With r²SCAN-D4//ωB97X-D3(BJ), we obtain for the gas-phase dissociative ionization e⁻ + GaCl → Ga + Cl⁺ + 2 e⁻ (remark: not checked against measurements) a thermochemical threshold energy at 0 K of 17.83 eV. Calculations on the SnHCl₂ + H⁺ + 2e⁻ channel in the electron ionization of gas-phase SnH₂Cl₂ with ωB97M-V//ωB97X-D3(BJ) (remark: not checked against measurements) yield a thermochemical threshold energy at 0 K of 16.49 eV. With ωB97M-V//ωB97X-D3(BJ), we obtain for the gas-phase dissociative electron attachment e⁻ + MoEt → Mo + C2H5⁻ (remark: not checked against measurements) a thermochemical threshold energy at 0 K of 2.07 eV. With PBE0-D3(BJ)//ωB97X-D3(BJ), we obtain for the gas-phase dissociative ionization e⁻ + BEtCl → BCl⁺ + C2H5 + 2 e⁻ (remark: not checked against measurements) a thermochemical threshold energy at 0 K of 12.56 eV.